Calculated properties

When BaBe2N2 (I4/mcm) is calculated with r2SCAN, the density is 4.53 g/cm³, the energy above competing phases is -109 meV/atom and the cohesive energy is 4.99 eV/atom.
When IBr$_{2}$Cl (P2$_{1}$/m) is calculated with r2SCAN+rVV10, the density is 4.14 g/cm³, the energy above competing phases is 34 meV/atom and the cohesive energy is 1.55 eV/atom.
We ran r2SCAN+rVV10 on ZrSn2F8 (C2/m) and found that its density is 4.34 g/cm³, its energy above competing phases is 48 meV/atom and its cohesive energy is 4.96 eV/atom.
We ran r2SCAN+rVV10 on Rb$_{2}$NaH$_{2}$(BH$_{4}$) (P3m1) and found that its density is 2.13 g/cm³, its energy above competing phases is 75 meV/atom and its cohesive energy is 2.63 eV/atom.
When Sc$_{3}$PdC$_{4}$ (Immm) is calculated with r2SCAN, the density is 5.11 g/cm³, the energy above competing phases is 73 meV/atom, the cohesive energy is 6.33 eV/atom and the states at Fermi level is 0.25 per eV per atom.
We ran r2SCAN on CsCl-type IrGa and found that its density is 15.69 g/cm³, its cohesive energy is 5.41 eV/atom and its states at Fermi level is 0.26 per eV per atom.
We ran r2SCAN+rVV10 on Rb$_{2}$GeI$_{2}$Br$_{2}$ (I4/mmm) and found that its density is 4.07 g/cm³ and its cohesive energy is 2.93 eV/atom.
When SrTa$_{2}$Cl$_{12}$ (Pa-3) is calculated with r2SCAN+rVV10, the density is 3.55 g/cm³, the energy above competing phases is 46 meV/atom and the cohesive energy is 4.16 eV/atom.
We ran r2SCAN on O3-NaScO$_{2}$ (R-3m) and found that its density is 3.56 g/cm³, its energy above competing phases is -195 meV/atom and its cohesive energy is 5.81 eV/atom.
We ran r2SCAN+rVV10 on RaZn$_{2}$As$_{2}$ (I4/mmm) and found that its density is 7.15 g/cm³, its energy above competing phases is 6 meV/atom and its cohesive energy is 3.01 eV/atom.
When VAlB4 (P6/mmm) is calculated with r2SCAN, the density is 4.11 g/cm³, the energy above competing phases is 39 meV/atom, the cohesive energy is 5.88 eV/atom and the states at Fermi level is 0.16 per eV per atom.
We ran r2SCAN on MgWP2 (P63/mmc) and found that its density is 6.90 g/cm³, its energy above competing phases is 16 meV/atom and its cohesive energy is 4.68 eV/atom.